We ran r2SCAN on HSE06 geometries on $\mathrm{Se_{O}}$ in m-hafnia (charge -1, spin 1/2, on the O site with 3 Hf at a mean 2.08 Å, about C1 symmetry, nucleus: Hf with 6 O at 2.13 to 2.25 Å and 1 Se at 2.47 Å, with the most spin) and found that its net spin on the atom (in its Voronoi cell) is 0.309 electrons.